Calculated properties

Formula, Space group, System, Method, "Q_Bader(Al), q = +1 [e]"
MgZnSe2, P-4m2, "Al on Mg's site, an ordered alloy", r²SCAN+rVV10, 2.25